Calculated properties

tetragonal palladium(II) fluoride, (001) slab, 6.9 Å film / WC (remark: doubtful: it includes the strain energy of another functional's geometry) / surface formation energy 0.75 J/m²
intermetallic Ba2SrIn in I-4, #82, (110) slab, 10.0 Å film / r2SCAN (remark: doubtful: it includes the strain energy of another functional's geometry) / surface formation energy 0.41 J/m²
intermetallic MgHfPtZn in F-43m, #216, (110) slab, 6.8 Å film / PBEsol / surface formation energy 1.58 J/m²
MnPt5Ni6 in Cmmm, (010) surface, 11.2 Å film / PET-OMat-S (machine-learned potential) / surface formation energy 2.02 J/m²
zinc-blende aluminum arsenide in F-43m, #216, (110) slab, 12.1 Å film / PET-OMAD-S (machine-learned potential) / surface formation energy 0.78 J/m²
intermetallic Mg4ZrAg5 in P4/mmm, #123, (110) slab, 6.8 Å film / r²SCAN+SOC (remark: doubtful: it includes the strain energy of another functional's geometry) / surface formation energy 1.05 J/m²
lanthanum thallium telluride LaTl5Te4 in C2/m, #12, (110) slab, 8.9 Å film / MACE-MPA-0 (machine-learned potential) / surface formation energy 0.24 J/m²
rubidium palladium hydride Rb2PdH4 in I4/mmm, #139, (100) slab, 15.0 Å film / PET-OMAD-S (machine-learned potential) / surface formation energy 0.22 J/m²